Simulation summary

* Y3Si2(10-10) slab [R-3, rhombohedral]: r2SCAN E_vac − E_F 3.3 eV
* LaBe12Si [Fm-3c, cubic]: r2SCAN formation enthalpy -0.1 eV per atom
* Zr2VW2ReO16 [P-1, triclinic]: r2SCAN+rVV10 B_0 65 GPa
* Nd2Ir2O7 [Cmc21]: r2SCAN volume per atom 13 Å3/atom